DFT results

At the PBEsol on HSE06 geometries level, substitutional aluminum next to an interstitial oxygen atom in silicon-I (charge 0, spin 1/2, about Cs symmetry, nucleus: Si with 4 Si at 2.36 to 2.37 Å, 3.66 Å from the atom with the most spin, mean of 2 alike) (remark: this charge is never the stable one; probably depends on the cell's size; sensitive to the k-mesh; the isotropic part lacks core polarization) shows an isotropic ²⁹Si hyperfine coupling a of -4.12 MHz and an axial ²⁹Si hyperfine coupling b (A∥ = a + 2b) of -2.62 MHz. According to r2SCAN on HSE06 geometries, N on O's site next to N on O's site in α-quartz SiO2 [P3221] (charge -1, spin 1/2, about C1 symmetry, nucleus: Si with 2 N at 1.64 to 1.67 Å and 2 O at 1.65 Å, 1.67 Å from the atom with the most spin) (remark: HSE06, which gave the structure, may spread the hole too far; the isotropic part lacks core polarization) has an isotropic ²⁹Si hyperfine coupling a of 43.7 MHz and an axial ²⁹Si hyperfine coupling b (A∥ = a + 2b) of 1.08 MHz. According to hybrid DFT (HSE06), magnesium replacing silicon next to a carbon-site vacancy in 4H-silicon carbide (4H polytype, charge +1, spin 1/2, on the hexagonal site of Si and the quasi-cubic site of C, about C1 symmetry, nucleus: Si with 4 C at 1.85 to 1.89 Å, 1.85 Å from the atom with the most spin, mean of 2 alike) (remark: the isotropic part lacks core polarization) has an isotropic ²⁹Si hyperfine coupling a of 27.3 MHz and an axial ²⁹Si hyperfine coupling b (A∥ = a + 2b) of -1.10 MHz. According to DD-PBE0 on HSE06 geometries, F on O's site next to a vacancy of N in Si2N2O [Cmc21] (charge -1, spin 1/2, about C1 symmetry, nucleus: Si with 1 O at 1.63 Å and 3 N at 1.72 to 1.73 Å, 2.99 Å from the atom with the most spin) (remark: the isotropic part lacks core polarization) has an isotropic ²⁹Si hyperfine coupling a of -32.5 MHz and an axial ²⁹Si hyperfine coupling b (A∥ = a + 2b) of -1.99 MHz. At the PBEsol on HSE06 geometries level, a vacancy of O next to a vacancy of O in HfSiO4 [I41/amd] (charge -3, spin 1/2, about C1 symmetry, nucleus: Si with 4 O at 1.59 to 1.64 Å, 3.21 Å from the atom with the most spin) (remark: the isotropic part lacks core polarization) shows an isotropic ²⁹Si hyperfine coupling a of -21.5 MHz and an axial ²⁹Si hyperfine coupling b (A∥ = a + 2b) of -1.30 MHz. According to PBEsol on HSE06 geometries, an interstitial platinum atom in beta-silicon nitride (charge +1, spin 1/2, about Ci symmetry, nucleus: Si with 4 N at 1.73 to 1.78 Å, 3.45 Å from the atom with the most spin, mean of 4 alike) (remark: the isotropic part lacks core polarization) has an isotropic ²⁹Si hyperfine coupling a of 1.88 MHz and an axial ²⁹Si hyperfine coupling b (A∥ = a + 2b) of 0.34 MHz. According to PBEsol on HSE06 geometries, boron replacing germanium next to a silicon-site vacancy in zinc-blende SiGe (an ordered alloy, charge 0, spin 1/2, about Cs symmetry, nucleus: Si with 4 Ge at 2.39 to 2.43 Å, 5.95 Å from the atom with the most spin, mean of 2 alike) (remark: the isotropic part lacks core polarization) has an isotropic ²⁹Si hyperfine coupling a of -16.7 MHz and an axial ²⁹Si hyperfine coupling b (A∥ = a + 2b) of -4.09 MHz.